DFT results

compound	symmetry	system	method	remark	result
PtIr2RuW	P21/m	compare: mixture	BEEF-vdW against the same mixture relaxed again	-	E(compound) − E(competing-phase mixture) in BEEF-vdW 94 meV atom⁻¹
CoMn3P3	Pnma	-	r²SCAN+rVV10	-	formation energy from the elements -0.5 eV atom⁻¹
NiBBi	P-1	-	r²SCAN+rVV10	-	atomic volume 17 Å³ per atom
CrHfCa2C2N2	P63/mmc	-	DFT (r2SCAN)	-	atomic volume 12 Å³ per atom
VSnO2	P-3	-	r²SCAN+U+rVV10	the magnetic order is undecided	magnetization M 0.5 Bohr magnetons per atom
VMnSiO4	Pnma	transition: Néel	HSE06 fit to orders	-	Weiss temperature θ from exchange constants fitted to HSE06 spin-configuration energies -252 K
TiPd2TlO5	Pmmm	-	DFT (r2SCAN)	-	atomic volume 13 Å³ per atom
NbIn2Zn2N5	Pna21	-	DFT (r2SCAN)	-	theoretical VBM–CBM gap 1.8 eV
WZrBaN4	R-3	-	DFT (r2SCAN)	-	calculated density 6.14 g/cm^3; decomposition energy ΔE_d (compound minus competing phases) -22 meV atom⁻¹; cohesive energy per atom 6.20 eV atom⁻¹
AuCu8Ni3Mn4	P4mm	-	DFT (r2SCAN)	-	modulus of elasticity in shear 67 GPa; Young's modulus 175 GPa
CoCuSe2	Cm	double counting: fixed, bands: pbesol, kelvin: 600	PBEsol+DMFT at 600 K with a fixed double counting, paramagnetic	-	paramagnetic DMFT band gap 0.0 eV; m*/m_DFT from DMFT 2.79; linear specific-heat coefficient γ (DMFT, per f.u.) 29.5 mJ/(mol K²); maximum persistent local moment μ_loc (one Cartesian component, paramagnetic DMFT) 1.44 Bohr magnetons; highest DMFT-calculated instantaneous local moment along the quantization axis 1.91 Bohr magnetons
NiSi2Sb	Immm	-	the learned potential PET-OMATPES, at its own relaxed structure and not DFT's	-	V_0 (MLIP-relaxed structure) 19.20 Å³ per atom; MLFF-predicted E_form after MLFF relaxation 0.044 eV atom⁻¹; MLIP energy above competing phases (MLIP-relaxed structures) 302 meV atom⁻¹
PtZn3O5	Pca21	-	DFT (r2SCAN)	-	atomic volume 11 Å³ per atom
(10-10)-oriented Ga7Ni12GeAs4 surface	P-6m2	without spin polarization	DFT (r2SCAN)	-	surface energy σ 1.3 J m-2
GaCoYTe5	P1	-	r²SCAN+rVV10	-	decomposition energy ΔE_d (compound minus competing phases) 43 meV atom⁻¹; cohesive energy per atom 3.79 eV atom⁻¹; N(E_F) 0.23 per eV per atom
InBiSe2	R-3m	-	r²SCAN+rVV10	-	atomic volume 28 Å³ per atom